the gas-phase ligand exchange Sn(CH3)4 + SiH2Cl2 → Sn(CH3)3Cl + SiH2ClCH3 by transition-state theory with Eckart tunneling on ωB97M-V//ωB97X-D3(BJ) (remark: not checked against measurements; part of the path wasn't followed, so the barrier may be higher) → log10 of the reaction probability per collision (100 °C, high-pressure limit) -26.6, log10 of the reaction probability per collision (200 °C, high-pressure limit) -22.2, log10 of the reaction probability per collision (300 °C, high-pressure limit) -19.2, log10 of the reaction probability per collision (400 °C, high-pressure limit) -17.2
initially unpassivated tungsten (100) surface with fluorine adsorbed to an areal density of 1.3 atoms/nm², reaction F(g) → F(surface), 0.80 nm² supercell by rev-vdW-DF2//r2SCAN+rVV10 (remark: r2SCAN+rVV10 missed its lab check; r2SCAN+rVV10's magnetism here may be an artefact) → mean reaction energy (from zero up to this coverage) -5.61 eV
monoclinic Hf0.25Zr0.75O2, space group P21/c, doped with magnesium (6.25% of cation sites) and containing 3.12% compensating oxygen vacancies, fully relaxed, single Zr23Hf7Mg2O62 SQS by r2SCAN+rVV10 → mean static permittivity (at fixed strain) 18.2, lowest principal static permittivity (at fixed strain) 15.8, middle principal static permittivity (at fixed strain) 19.0, highest principal static permittivity (at fixed strain) 19.9
elementary step cyclo[C(CH2CH3)(SiI)CHCHCHCH]* → C5H4Et* + SiI* on the CoSi2(110) surface terminated by both cobalt and silicon by harmonic transition-state theory on rev-vdW-DF2 (remark: this method missed its lab check on barriers; the barrier may be too low, as DFT didn't follow the whole path) → log10 of the forward rate constant in s⁻¹ (200 °C) 6.3, log10 of the forward rate constant in s⁻¹ (300 °C) 7.5, log10 of the forward rate constant in s⁻¹ (400 °C) 8.4, log10 of the backward rate constant in s⁻¹ (300 °C, per site at unit coverages) 3.4